compound & symmetry & system & functional & remark & result \\
\hline
monoclinic Na2Li2PaSe4 & No. 12 & - & r2SCAN shifted to the HSE06 gap & - & refractive index at 589 nm (at 10° from c) 2.15; refractive index at 589 nm (nearly perpendicular to the bc plane) 2.22; refractive index at 589 nm (along b) 2.29 \\
Mg2Ag9Sn & P4/mmm & - & DFT-r2SCAN & - & unscreened plasma energy of free electrons 6.49 eV; least unscreened plasma energy over polarisations 4.97 eV; lowest plasmon 7.88 eV; plasmonic quality −ε1/ε2 at 633 nm 2.2; sunlight absorbed by an opaque piece 18 %; daylight through a 10 nm film 41 % \\
orthorhombic ordered Ba0.75Ca0.25Te & No. 65 & - & r2SCAN+rVV10 & - & energy of formation -2.03 eV/atom \\
rhombohedral La3YTi4O14 & No. 166 & - & DFT-HSE06 & - & calculated least direct gap 4.48 eV; calculated band gap with spin-orbit coupling 4.47 eV \\
monoclinic Zr2TiPd4As4 & No. 6 & - & DFT-r2SCAN & - & nearest neighbours (Pd–As) 2.47 Å; nearest neighbours (Zr–As) 2.65 Å; nearest neighbours (Ti–As) 2.70 Å \\
orthorhombic Ta4NbW3 & No. 47 & - & DFT-r2SCAN & metallic, and in good metals electrons carry most of the heat & bulk over shear modulus 3.75; longitudinal sound speed 4.40 km/s; transverse sound speed 1.95 km/s; mean sound speed 2.20 km/s; Debye temperature 255 K; minimum lattice thermal conductivity 0.70 W/(m K) \\
YAm5N6 & C2/m & - & DFT-r2SCAN & - & energy of formation -1.40 eV/atom \\
β′-Mg9Si5 & - & - & DFT-HSE06 & - & calculated band gap 0.17 eV \\
SrPb2Sn3Te6 & C2/m & 119Sn Mössbauer spectrum & r2SCAN+rVV10 & - & mean isomer shift against CaSnO3 or SnO2 3.67 mm/s \\
monoclinic Li4HI5 & No. 8 & - & r2SCAN+rVV10 & - & energy above hull 36 meV/atom; cohesive energy 2.67 eV/atom; density 3.53 g/cm³; formation energy with spin-orbit coupling -1.042 eV/atom \\
tetragonal Pt9ZnGa2 & No. 123 & - & DFT-r2SCAN & - & interband ε2 (0.5 eV) 35; interband ε2 (0.75 eV) 28; interband ε2 (1 eV) 29; interband ε2 (1.25 eV) 27; interband ε2 (1.5 eV) 24; interband ε2 (2 eV) 37 \\
trigonal Ca3Mn2Cu2Sb4 & No. 164 & - & DFT-HSE06 & - & calculated least direct gap 1.49 eV \\